Computed values

compound, space group, system, method, theoretical band gap [eV], measured
Ba2KNaS3, "R3m, #160", -, HSE06, 3.65, -
Ta4Nb2C5, C2/m, -, r²SCAN, 0.00, -
Bi2O7Te2, "C2/m, #12", -, r²SCAN, 2.95, -
BaPF, P21/m, -, HSE06, 0.73, -
Pb2Tc3O8, P2/m, -, HSE06, 1.98, -
BeTe5Zn4, "R3m, #160", -, HSE06+D3, 2.69, -
NaNiO12Sr6Ti2, "R32, #155", -, r²SCAN, 0.72, -
Hf2MnMoN2, "P4mm, #99", -, r²SCAN, 0.00, -
Sr3In2N4, C2/m, no spin, r²SCAN, 0.57, -
B2Be5CSi, "I-4m2, #119", -, HSE06, 0.53, -
Ba3InSb4Y, "Pna21, #33", -, r²SCAN, 1.23, -
MgSb5, "C2/m, #12", -, r2SCAN+rVV10, 0.00, -
F2Mn, "R-3m, #166", -, r2SCAN+U, 3.05, "F2Mn (rutile, P42/mnm): band gap 9.0 eV"
Ruddlesden–Popper F2Fe2O5Sr3, -, -, HSE06, 3.65, -
ordered Rb0.5Na0.5NO3, "Pc, #7", start: r²SCAN, GW (G0W0@r2SCAN), 7.88, -
GaO4Os, "Cmmm, #65", -, HSE06, 0.67, -
Ag2HfO3, Immm, -, r²SCAN, 0.74, -
GaO4Zr, "C2/m, #12", -, r2SCAN+rVV10, 3.18, -
S2Si, "R-3m, #166", -, HSE06, 1.94, -
ScB3S6, P21/c, -, r2SCAN+rVV10, 2.14, -
InTa2N2, P-3m1, -, r²SCAN, 0.00, -
H-phase AlCTi2, -, -, r²SCAN, 0.00, "band gap 0 eV (MAX phase, a metal, no gap)"
Pd3S6Sc2, "Im-3m, #229", -, QSGW, 3.01, -
AlCo2LaO5, "P-1, #2", -, HSE06, 3.62, -
F5FeMn, "C2/c, #15", -, r2SCAN+U, 2.14, -
ZrTiF6, Fm-3m, -, r2SCANh, 1.47, -
H2NiPd5Tl2, "P4/mmm, #123", -, PBEsol, 0.00, -
Na2Mg(SO3)2·2H2O, "P-1, #2", -, HSE06, 6.64, -
Mg2Ni6Si5, "Pm-3, #200", -, r²SCAN, 0.00, -
C4CaLi2, "Pnma, #62", -, HSE06, 4.16, -
CCl3Cs4N, "Aem2, #39", -, HSE06, 6.20, -
Sc2SbNSe3, P-3m1, -, HSE06, 1.20, -